[r²SCAN] wurtzite BeO (#186), B_O center (remark: this charge state isn't settled): Bader charge of the B atom in charge state +5 = 2.43 e, Bader charge of the B atom in charge state +3 = 0.82 e, Bader charge of the B atom in charge state +2 = 0.00 e, Bader charge of the B atom in charge state 0 = -1.59 e, Bader charge of the B atom in charge state -1 = -2.34 e, Bader charge of the B atom in charge state -3 = -3.81 e
[r²SCAN] monoclinic ScAl₇N₈ (#8), Bᵢ center, ordered alloy: Bader charge of the B atom in charge state +3 = 2.24 e, Bader charge of the B atom in charge state +2 = 1.63 e, Bader charge of the B atom in charge state +1 = 0.85 e, Bader charge of the B atom in charge state -1 = -0.76 e, Bader charge of the B atom in charge state -2 = -1.23 e, Bader charge of the B atom in charge state -3 = -1.90 e